First-principles data

compound  system  functional  remark  result
In-Ga-Zn oxide (amorphous, 3:2:1 metal atomic ratio)  O atom (bonded to 1 In and 2 Ga; 2.68 Å from the defect) at an O vacancy (charge 0; the missing O was bonded to 3 In and 1 Ga; nearest metals In at 1.4 Å, Ga at 2.1 Å, In at 2.3 Å, In at 2.6 Å and Zn at 3.3 Å)  LAK on r2SCAN geometries  such values missed their lab check; a learned potential made the glass; it may ionize in a larger cell; the sign means little, as η is near 1  ¹⁷O quadrupolar coupling constant C_Q -4.89 MHz
amorphous InGaZnO4 of low density (4.75 g/cm³)  O atom (bonded to 1 Ga and 2 Zn; 3.85 Å from the defect) at an O vacancy (charge +2; the missing O was bonded to 1 Ga and 2 Zn; nearest metals Ga at 2.5 Å, Zn at 2.8 Å, Zn at 2.9 Å, In at 3.0 Å and Ga at 3.7 Å)  LAK on r2SCAN geometries  such values missed their lab check; a learned potential made the glass  ¹⁷O quadrupolar coupling constant C_Q 4.07 MHz
amorphous In2O3 (a-In2O3)  O atom (bonded to 3 In; 3.91 Å from the defect) at interstitial H (charge -1; as H on metal; nearest metals In at 1.8 Å, In at 1.9 Å, In at 3.2 Å, In at 3.3 Å and In at 3.4 Å)  LAK on r2SCAN geometries  such values missed their lab check; a learned potential made the glass; usually not the lowest form at this charge; includes a lasting rearrangement of the glass  ¹⁷O quadrupolar coupling constant C_Q 3.64 MHz
In-Ga-Zn oxide (amorphous, 4:2:3 metal atomic ratio)  O atom (bonded to 4 In; 3.17 Å from the defect) at interstitial H (charge +1; as a hydroxyl; nearest metals In at 2.6 Å, In at 2.7 Å, Zn at 2.9 Å, In at 3.2 Å and In at 3.3 Å)  r²SCAN  such values missed their lab check; a learned potential made the glass  ¹⁷O quadrupolar coupling constant C_Q 2.46 MHz; quadrupolar asymmetry parameter ηQ 0.25